First-principles data

PET-OMat-S+D3(BJ) (machine-learned potential) run on RbKLi2Se2 (P4mm) finished: shear modulus (Hill average) = 15.84 GPa, Young's modulus (Hill average) = 39.49 GPa, elastic constant C11 = 53.71 GPa, elastic constant C12 = 10.11 GPa, elastic constant C13 = 16.70 GPa, elastic constant C33 = 39.73 GPa
MACE-MPA-0 (machine-learned potential) run on Ba2ZnO2Br2 (C2/m) finished: shear modulus (Hill average) = 11.59 GPa, Young's modulus (Hill average) = 30.94 GPa, Poisson's ratio (Hill average) = 0.334, longitudinal speed of sound in a polycrystal = 3.102 km/s, transverse speed of sound in a polycrystal = 1.548 km/s, elastic Debye temperature = 174.4 K
PET-OMat-S (machine-learned potential) run on MgCd4S2Se3 (R3m) finished: shear modulus (Hill average) = 16.22 GPa, Young's modulus (Hill average) = 43.70 GPa, elastic constant C11 = 73.83 GPa, elastic constant C12 = 36.67 GPa, elastic constant C13 = 32.26 GPa, elastic constant C33 = 79.34 GPa
PET-OMat-S (machine-learned potential) run on HfPdAgSi2 (I-4m2) finished: shear modulus (Hill average) = 35.78 GPa, Young's modulus (Hill average) = 99.27 GPa, elastic constant C11 = 165.7 GPa, elastic constant C12 = 143.9 GPa, elastic constant C13 = 122.6 GPa, elastic constant C33 = 213.7 GPa
PET-OMAD-S (machine-learned potential) run on Ag2LiRhH6 (Fm-3m) finished: shear modulus (Hill average) = 16.11 GPa, Young's modulus (Hill average) = 45.34 GPa, elastic constant C11 = 118.9 GPa, elastic constant C12 = 61.94 GPa, elastic constant C44 = 10.80 GPa, highest zone-centre vibration of the computed cell = 2125 cm⁻¹
GGA-PBEsol run on CaGeIn4O8 (R3m) finished: shear modulus (Hill average) = 37.06 GPa, Young's modulus (Hill average) = 100.0 GPa, elastic constant C11 = 197.3 GPa, elastic constant C12 = 103.9 GPa, elastic constant C13 = 68.68 GPa
PET-OMAD-S (machine-learned potential) run on RbKCd2As2 (P4mm) finished: shear modulus (Hill average) = 15.24 GPa, Young's modulus (Hill average) = 37.92 GPa, elastic constant C11 = 59.39 GPa, elastic constant C12 = 10.74 GPa, elastic constant C13 = 13.69 GPa, elastic constant C33 = 33.72 GPa
MACE-MPA-0 (machine-learned potential) run on TaNb2Co6Ga3 (Immm) finished: shear modulus (Hill average) = 56.02 GPa, Young's modulus (Hill average) = 154.7 GPa, highest zone-centre vibration of the computed cell = 241.8 cm⁻¹, energy of mixing from TaCo2Ga and NbCo2Ga in the Fm-3m structure = -2.116 meV/atom, Poisson's ratio (Hill average) = 0.381, longitudinal speed of sound in a polycrystal = 5.428 km/s
GGA-PBEsol run on CdAl2Se3Te (P1) finished: shear modulus (Hill average) = 18.97 GPa, Young's modulus (Hill average) = 48.15 GPa, highest zone-centre vibration of the computed cell = 361.0 cm⁻¹, Poisson's ratio (Hill average) = 0.269, longitudinal speed of sound in a polycrystal = 3.581 km/s, transverse speed of sound in a polycrystal = 2.013 km/s
SevenNet-0 (machine-learned potential) run on LiZnBiF6 (P3) finished: shear modulus (Hill average) = 19.40 GPa, Young's modulus (Hill average) = 47.45 GPa, elastic constant C11 = 65.93 GPa, elastic constant C12 = 25.72 GPa, elastic constant C13 = 11.39 GPa, elastic constant C33 = 40.52 GPa
MACE-MPA-0 (machine-learned potential) run on MgIrAgIn (F-43m) finished: shear modulus (Hill average) = 27.62 GPa, Young's modulus (Hill average) = 76.93 GPa, elastic constant C11 = 127.8 GPa, elastic constant C12 = 115.6 GPa, elastic constant C44 = 65.72 GPa, Poisson's ratio (Hill average) = 0.393
GGA-PBEsol run on LiScAuTl (F-43m) finished: shear modulus (Hill average) = 41.55 GPa, Young's modulus (Hill average) = 107.7 GPa, elastic constant C11 = 111.1 GPa, elastic constant C12 = 76.60 GPa, elastic constant C44 = 73.76 GPa
PET-OMat-S (machine-learned potential) run on SnSi2Ge3 (P3m1) finished: shear modulus (Hill average) = 38.36 GPa, Young's modulus (Hill average) = 94.62 GPa, elastic constant C11 = 113.0 GPa, elastic constant C12 = 33.47 GPa, elastic constant C13 = 27.72 GPa, elastic constant C33 = 128.7 GPa
EAM (force field) run on Ti3Mo (Cmmm) finished: shear modulus (Hill average) = 53.41 GPa, Young's modulus (Hill average) = 141.5 GPa, Poisson's ratio (Hill average) = 0.325, longitudinal speed of sound in a polycrystal = 5.945 km/s, transverse speed of sound in a polycrystal = 3.029 km/s, elastic Debye temperature = 392.4 K [experiment: Ti0.75Mo0.25 (alloy, bcc (β), Im-3m): Debye temperature = 320 K (calorimetric, low-temperature specific heat)]
PET-MAD-S 1.6 (machine-learned potential) run on Cd2HgZnTe4 (P-4m2) finished: shear modulus (Hill average) = 15.27 GPa, Young's modulus (Hill average) = 40.69 GPa, elastic constant C11 = 64.48 GPa, elastic constant C12 = 21.65 GPa, elastic constant C13 = 34.50 GPa, elastic constant C33 = 54.42 GPa
PET-OMat-S (machine-learned potential) run on ordered In0.2Al0.8N (Imm2) finished: shear modulus (Hill average) = 105.0 GPa, Young's modulus (Hill average) = 262.2 GPa, Poisson's ratio (Hill average) = 0.249, Vickers hardness (empirical estimate) = 15.86 GPa, longitudinal speed of sound in a polycrystal = 8.645 km/s, transverse speed of sound in a polycrystal = 5.000 km/s
GGA-PBEsol run on Li2PbF6 (P-31m) finished: shear modulus (Hill average) = 32.75 GPa, Young's modulus (Hill average) = 82.42 GPa, elastic constant C11 = 90.92 GPa, elastic constant C12 = 31.10 GPa, elastic constant C13 = 42.66 GPa
SevenNet-0 (machine-learned potential) run on Bi6O8S (R-3) finished: shear modulus (Hill average) = 16.23 GPa, Young's modulus (Hill average) = 37.90 GPa, elastic constant C11 = 45.68 GPa, elastic constant C12 = 0.81 GPa, elastic constant C13 = 9.52 GPa, elastic constant C33 = 40.09 GPa
MACE-MPA-0+D3(BJ) (machine-learned potential) run on Y2ScGaN4 (Pmmm) finished: shear modulus (Hill average) = 98.59 GPa, Young's modulus (Hill average) = 249.6 GPa, Poisson's ratio (Hill average) = 0.266, longitudinal speed of sound in a polycrystal = 7.363 km/s, transverse speed of sound in a polycrystal = 4.160 km/s, elastic Debye temperature = 590.4 K
PET-OMAD-S (machine-learned potential) run on La2PtPd (Fm-3m) finished: shear modulus (Hill average) = 9.10 GPa, Young's modulus (Hill average) = 26.34 GPa, elastic constant C11 = 100.1 GPa, elastic constant C12 = 72.84 GPa, elastic constant C44 = 6.92 GPa, Poisson's ratio (Hill average) = 0.446
GGA-PBEsol run on Cs5F4Cl (C2/m) finished: shear modulus (Hill average) = 8.54 GPa, Young's modulus (Hill average) = 22.25 GPa, Poisson's ratio (Hill average) = 0.302, longitudinal speed of sound in a polycrystal = 2.611 km/s, transverse speed of sound in a polycrystal = 1.389 km/s
PET-OMat-S (machine-learned potential) run on BaSrSbI (R3m) finished: shear modulus (Hill average) = 10.86 GPa, Young's modulus (Hill average) = 27.49 GPa, elastic constant C11 = 38.96 GPa, elastic constant C12 = 13.35 GPa, elastic constant C13 = 12.20 GPa, elastic constant C33 = 26.19 GPa
MACE-MPA-0 (machine-learned potential) run on CsNaMgO2 (C2/c) finished: shear modulus (Hill average) = 20.93 GPa, Young's modulus (Hill average) = 54.14 GPa, highest zone-centre vibration of the computed cell = 496.4 cm⁻¹, Poisson's ratio (Hill average) = 0.293, longitudinal speed of sound in a polycrystal = 4.211 km/s, transverse speed of sound in a polycrystal = 2.279 km/s
r²SCAN run on Mn2Co (P-3m1) (remark: doubtful) finished: shear modulus (Hill average) = 65.61 GPa, Young's modulus (Hill average) = 164.0 GPa, elastic constant C11 = 231.2 GPa, elastic constant C12 = 91.84 GPa, elastic constant C13 = 43.21 GPa, elastic constant C33 = 183.7 GPa